C2H2* on mixed Ru/Si-terminated RuSi(110) (CsCl structure) | rev-vdW-DF2 | ΔZPE of adsorption 0.11 eV | q_ads (Bader) -1.45 e | ΔWF on adsorption, 0.97 nm² per adsorbate -0.37 eV | ω_max of the adsorbate (harmonic) 3042 cm^-1
gas-phase conversion of GaF3 to GaClF2 via protonolysis by HCl with release of HF | ωB97X-D3(BJ) | ΔS‡ (298 K, 1 bar, singlet path, vs. separated reactants) -134.8 J/(mol K) | ZPVE term in the enthalpy barrier for the singlet channel with respect to infinitely separated reactants 1.5 kJ mol⁻¹